Simulation summary

Sr2Ge3Al5 [P-4m2] was studied in r2SCAN+rVV10 (remark: doubtful), where its DOS within ~0.2 eV of EF equals 0.361 states/eV per atom.
Sr2Cu2Al [Immm] (on the lattice of Sr2Zn2Al) was studied in r2SCAN meta-GGA, where its DOS within ~0.2 eV of EF equals 0.593 states/eV per atom, its intraband plasma frequency ωp (isotropic average) equals 3.824 eV and its bulk resistivity × MFP, directional mean equals 19.10 10⁻¹⁶ Ω m².